DFT-r2SCAN gives triclinic Na₂BaSiO₄ [P-1, triclinic] a computed energy gap of 4.6 eV.

DFT-PBE predicts that orthorhombic Ca₂PtSi [Cmcm, orthorhombic] has a volume per atom of 22 Å³ per atom.

DFT-r2SCAN predicts that cubic Mn₃AlC [Pm-3m, cubic] has a K0 of 118 GPa.

r²SCAN+rVV10 predicts that SrBiO2Br [Cmcm] has an enthalpy of formation of -2.2 eV atom⁻¹.

DFT-PBE predicts that ScNiAl [Cmcm] has a density of 4.62 g cm⁻³, an energy above the lowest-energy combination of other phases of 27 meV/atom, an atomization energy per atom of 4.71 eV atom⁻¹ and a total DOS at the Fermi energy of 0.70 per eV per atom.

DFT-r2SCAN predicts that hexagonal ordered Ba₀.₅Ca₀.₅TcO₃ [P-62c, hexagonal] has a site magnetic moment (max.) of 1.39 μ_B, a saturation magnetization of 0.00 T and an energy gain of the FM state over the most stable alternative spin configuration of -129 meV per magnetic atom.

DFT-PBE gives cubic NaYIn₂F₆ [Fm-3m, cubic] an enthalpy of formation of -2.8 eV atom⁻¹.

DFT-r2SCAN gives orthorhombic Co₂NiZn [Pmma, orthorhombic] a density of 8.90 g cm⁻³, an energy above the lowest-energy combination of other phases of 91 meV/atom, an atomization energy per atom of 3.93 eV atom⁻¹ and a total DOS at the Fermi energy of 0.72 per eV per atom.

DFT-PBE gives tetragonal KBa₃CuO₄ [I4mm, tetragonal] a density of 5.08 g cm⁻³, an energy above the lowest-energy combination of other phases of 7 meV/atom and an atomization energy per atom of 4.50 eV atom⁻¹.

DFT-r2SCAN gives monoclinic Cu₂B₃S₄ [C2/m, monoclinic] an enthalpy of formation of -0.2 eV atom⁻¹.

DFT-HSE06 gives tetragonal RbLa(O₂)₂ [I-42d, tetragonal] a magnetic moment of 0.0 Bohr magnetons per atom.

an independent-particle absorption spectrum (r²SCAN+rVV10, shifted to G0W0's gap) gives cubic Rb₂Sn₂O₃ [I2₁3, cubic] (gap: G0W0, wavelength: 450, thickness: 500) a computed offset of the absorption edge above Eg of 0.04 eV, a n(450 nm) of 2.25 and a birefringence Δn at 450 nm of 0.000.

r²SCAN with spin-orbit coupling gives orthorhombic HfGeTe₄ [Cmc2₁, orthorhombic] a valley splitting at the valence band maximum (r2SCAN) of 0.000 meV.

DFT-PBE predicts that hexagonal Lu₃Rh₂In₃Sn [P-6, hexagonal] has a volume per atom of 22 Å³ per atom.

r²SCAN+rVV10 gives Cs2LiFe(CN)6 [Fm-3m] a computed energy gap of 0.6 eV.

r²SCAN+rVV10 predicts that RbCrTe [P4/nmm] has a density of 4.74 g cm⁻³, an energy above the lowest-energy combination of other phases of 149 meV/atom and an atomization energy per atom of 2.96 eV atom⁻¹.